DFT results

When orthorhombic B2CoMo (#62) is calculated with r2SCAN meta-GGA (remark: the magnetic order is undecided), the largest atomic moment is 0.45 μB, the magnetisation is 0.00 T, the size of the spin polarisation at Fermi level is 0.00 % and the lead of parallel spins over the best other order is -3 meV per magnetic atom. When orthorhombic GeNZr3 (#63) is calculated with linear response in r²SCAN, the electron-phonon coupling λ is 0.37. We ran r2SCAN meta-GGA on the triclinic As14O24W(1-11) surface (#1) and found that its surface energy is 0.08 J/m². When monoclinic IrRh2Te6 (#12) is calculated with r2SCAN meta-GGA, the width of the hyperbolic range of photon energy is 0.05 eV, the chroma C* is 2, the lightness L* is 78, the redness a* is 0.00, the yellowness b* is -1 and the least plasma energy over polarisations is 1.06 eV. When SrAu2GeS4 (I222) is calculated with HSE06 hybrid DFT, the computed band gap is 1.49 eV. We ran r2SCAN meta-GGA on hexagonal BFe4Lu (#191) and found that its net moment is 1.40 μB per atom. Measurements on it find a saturation moment per atom of 0.87 μB (CeCo4B type, 4.2 K). We ran r²SCAN+rVV10 on the cubic Ga3GdZn(210) surface (#221) and found that its surface energy is 1.05 J/m². When orthorhombic BaCaO6Ti2 (#38) is calculated with r2SCAN meta-GGA (remark: or more), the hole mass in the heaviest direction is 50 mₑ. We ran r2SCAN meta-GGA on the monoclinic AsCd2Ge2P3(201) surface (#5) and found that its surface energy is 0.74 J/m². We ran Boltzmann equation in r²SCAN+rVV10, with Mg's mass set to 200.6 on MgHgSn2P4 (I-4) (temperature: 300, mass of: Mg, mass: 200.6) and found that its mean lattice thermal conductivity at 300 K by the Boltzmann equation in r2SCAN, with one element's mass changed is 4.84 W/(m K), its lattice thermal conductivity in its best direction at 300 K by the Boltzmann equation in r2SCAN, with one element's mass changed is 4.88 W/(m K), its lattice thermal conductivity in its worst direction at 300 K by the Boltzmann equation in r2SCAN, with one element's mass changed is 4.76 W/(m K), its ratio of the best direction's lattice thermal conductivity to the worst's at 300 K by the Boltzmann equation in r2SCAN, with one element's mass changed is 1.02, its mean lattice thermal conductivity with one isotope of each element at 300 K by the Boltzmann equation in r2SCAN, with one element's mass changed is 5.03 W/(m K) and its mean width of the phonons, as a share of their frequency, at 300 K by the Boltzmann equation in r2SCAN, with one element's mass changed is 0.77 %. We ran r2SCAN meta-GGA on hexagonal AsFeTi (#189) and found that its shear modulus is 87 GPa and its Young's modulus is 219 GPa. When tetragonal Cd5S4Te (#119) is calculated with HSE06 hybrid DFT, the net moment is 0.00 μB per atom.